ordered Ga₀.₂Al₀.₈As (R3m) | DFT (PBEsol) | polycrystalline P-wave velocity 5.582 km s⁻¹ | polycrystalline transverse sound velocity 3.163 km s⁻¹ | Debye temperature (elastic) 369.2 K
WPt (Pmma) | DFT (PBE) | electronic DOS in a window of about ±0.2 eV centered on the Fermi energy 0.668 states/eV per atom | average electron speed at the Fermi level 3.886 10⁵ m/s | Hill shear modulus 148.4 GPa | E_Hill 382.2 GPa | VRH Poisson's ratio 0.287 | polycrystalline P-wave velocity 4.958 km s⁻¹
zirconium tantalum niobium nitride ZrTa₃Nb₄N₈ (P3m1), biaxially strained by +1.5% in the (0001) plane, cell otherwise fixed | PET-OMAD-S (machine-learned potential) | strain energy 9.779 meV/atom | average in-plane stress (σxx + σyy)/2 (tensile > 0) 9.562 GPa
AsSbSeTe₂, 2D sheet | HSE06 hybrid DFT | ionization potential 4.9 eV
TiNb4Ru5 (P4/mmm), +3.6% shear strain between [001] and [100] | WC | electronic DOS in a window of about ±0.2 eV centered on the Fermi energy 1.000 states/eV per atom
MnCoNi₂ intermetallic (Pmm2) | LAK (remark: doubtful: it includes the strain energy of another functional's geometry) | ΔHf 0.0 eV per atom
Rb2PdF6 (Fm-3m), -1% biaxial strain in the (001) plane | DFT (PBEsol) | density ρ 4.194 g/cc | mean nearest-neighbour (NN) spacing 2.165 Å | minimum first-shell distance around Rb 3.005 Å | longest Rb–X distance (X = first-shell neighbor) 3.030 Å | strain along the (001) plane normal 0.849 %
Fe3Ni5 (Pm) | MACE-MPA-0 (machine-learned potential) (remark: without LO-TO splitting) | highest Γ-point phonon frequency 271 cm-1
Zn2Cd3S4Te (I-4m2) | DFT (PBEsol) | density ρ 5.001 g/cc | mean nearest-neighbour (NN) spacing 2.452 Å | length of lattice vector a 4.074 Å | cell parameter along the c axis 28.96 Å | average nearest-neighbor distance at the 4-coordinate Zn site 2.365 Å
ordered In₀.₅Ga₀.₅Sb (P3m1) | DFT (PBE) | volume per atom 33 Å3/atom
ordered Zr₀.₂₅Ti₀.₇₅O₂ (Immm) | HSE06 hybrid DFT | calculated minimum direct band gap 3.615 eV
spinel Cr₂CdS₄ (Fd3̄m), (001) biaxial strain, ε = +1% | r2SCAN meta-GGA | lowest zone-center optical phonon frequency (negative if imaginary) 93.03 cm-1